LDA predicts that Na2HgBrCl3 [Amm2] (remark: doubtful: it includes the strain energy of another functional's geometry) has a mixing energy relative to Na2HgBr4 and Na2HgCl4 in the Cmmm structure of -9.195 meV atom⁻¹.
AM05 gives Na2HgBr2Cl2 [Cmmm, no. 65] (remark: doubtful: it includes the strain energy of another functional's geometry) a mixing energy relative to Na2HgBr4 and Na2HgCl4 in the Cmmm structure of -13.96 meV atom⁻¹.